First-principles data

We ran WC on Ba3HfTi2O9 (Pmm2) ((001)-plane biaxial strain: +1.6%) and found that its CBM effective mass is 0.76 m_0. When GeSiO4 (C2) (+0.75% biaxial strain in the (001) plane) is calculated with PBE+D3(BJ), the CBM effective mass is 0.81 m_0. We ran DFT (LDA) on Ti2Ni2AlSb (R3m) (+1.6% biaxial strain in the (0001) plane) and found that its CBM effective mass is 0.89 m_0. When 4H-carborundum is calculated with revPBE, the CBM effective mass is 0.35 m_0. In experiments on it, the electron mass is 0.36 m_e (4H, conductivity). We ran DFT (r2SCAN) on AlNO4 (P3_121) and found that its CBM effective mass is 0.57 m_0. When AuBiCl4 (Cmmm) is calculated with PBE+D3(BJ), the CBM effective mass is 0.45 m_0. We ran DFT-PBE on Pb3ZnS4 (R-3m) and found that its CBM effective mass is 0.27 m_0. We ran PBE+D3(BJ) on HfSnS4 (P3m1) ((0001)-plane biaxial strain: +1%) and found that its CBM effective mass is 0.57 m_0. We ran PW91 on Li2TaPO6 (R3) and found that its CBM effective mass is 1.33 m_0. We ran MS2 on Cd2ZnSeTe2 (P3m1) and found that its CBM effective mass is 0.09 m_0. We ran DFT (r2SCAN) on ordered MgS0.875Se0.125 (P3m1) (ε_[0001] = -0.5%, uniaxial) and found that its CBM effective mass is 0.27 m_0. We ran optB88-vdW on ordered W0.25Mo0.75S2 (Pmm2) ((010)-plane biaxial strain: -2.4%) (remark: doubtful) and found that its CBM effective mass is 0.70 m_0. When SnSi7C8 (P3m1) (+2.4% biaxial strain in the (0001) plane) is calculated with DFT-PBEsol, the CBM effective mass is 0.37 m_0. When TiSiC2 (R3m) is calculated with optB88-vdW, the CBM effective mass is 0.71 m_0. When Ge2Bi2STe4 (Cm) is calculated with WC (remark: doubtful: the gap is so narrow that the bands may be inverted), the CBM effective mass is 0.11 m_0. We ran DFT-PBE on KO3Br (R3m) and found that its CBM effective mass is 0.86 m_0. We ran DFT-PBE on Rb2HI (P4/mmm) (at 1 GPa) and found that its CBM effective mass is 0.42 m_0. We ran DFT-PBE on a free-standing 2D crystal of GaSe (gallium(II) selenide) (in the unit cell of GaTe) and found that its CBM effective mass is 0.20 m_0. We ran DFT (r2SCAN) on Pb2Ti2N3F3 (Pmmm) (remark: doubtful: the gap is so narrow that the bands may be inverted) and found that its CBM effective mass is 0.24 m_0. When Li2NbBiO6 (R3) ((0001)-plane biaxial strain: +4.5%) is calculated with DFT-PBEsol, the CBM effective mass is 0.65 m_0. We ran DFT (r2SCAN) on SiGe3O8 (C2) and found that its CBM effective mass is 0.50 m_0. We ran PBE+D3(BJ) on ordered In0.5Al0.5Se (Cm) and found that its CBM effective mass is 0.33 m_0. When BiSbSe2Te (R3m) is calculated with PBE+D3, the CBM effective mass is 0.12 m_0. When LaYGa2O6 (P4/mmm) (9 GPa) is calculated with DFT-PBEsol, the CBM effective mass is 0.50 m_0. When RbOH (rubidium hydroxide) (Cmcm) (shear strain of +3% between the [010] and [001] directions) is calculated with optB86b-vdW, the CBM effective mass is 0.44 m_0. We ran DFT-PBE on Li4AgF5 (C2/m) ((001)-plane biaxial strain: -1.5%) and found that its CBM effective mass is 1.05 m_0. When Mg6SiO8 (P63mc) is calculated with DFT-PBEsol, the CBM effective mass is 0.29 m_0. When ordered Ge0.125Si0.875 (Amm2) ((100)-plane biaxial strain: +1%) is calculated with DFT-PBEsol, the CBM effective mass is 0.30 m_0. When a sheet of ZrPtSSe3 is calculated with GLLB-SC, the CBM effective mass is 0.52 m_0. We ran DFT (r2SCAN) on BaSrHfZrO6 (P2/m) (at 2 GPa) and found that its CBM effective mass is 0.53 m_0. When ordered MgS0.75Te0.25 (P3m1) is calculated with PW91, the CBM effective mass is 0.23 m_0. We ran r2SCAN+rVV10 on PbZnS2 (P6_3mc) (in the unit cell of PbZnSe2) and found that its CBM effective mass is 0.38 m_0.